DFT results

[r2SCAN+rVV10] clean (110) facet of Mo, reaction MoCl5 → MoCl4* + Cl* at a full inhibitor layer of acetylacetone (enol) (bound by Hacac → C5H7O2* + ½ H2; 3.3 per nm²), less one molecule per cell,, A = 1.54 nm² per cell (remark: not checked against measurements): ΔE, separated reactants → adsorbed products = -3.27 eV
[optB88-vdW//rev-vdW-DF2] the reaction Co(Cp)* → Co(cyclo[CCHCHCHCH])* + H* on Co/Si-terminated CoSi(100) (remark: this method puts whole depositions too far uphill): reaction energy relative to isolated adsorbed species, without coadsorbate interactions = 0.67 eV
[r2SCAN+rVV10] Ru(0001) with a terrace F coverage of 8.9 nm⁻², etch step *RuF4 + *F → RuF5(g) (the Ru is an adatom, and takes F from the terrace), surface area of 1.01 nm² per cell (remark: not checked against measurements): reaction energy to the adsorbed products, before desorption = -0.07 eV
[optB88-vdW//rev-vdW-DF2] Ti(CH3)(NH3)Cl3(ads) → Ti(NH3)Cl3(ads) + CH3(ads) on mixed-terminated (N/Ti) TiN(100) (remark: this method puts whole depositions too far uphill): reaction energy relative to isolated adsorbed species, without coadsorbate interactions = 0.66 eV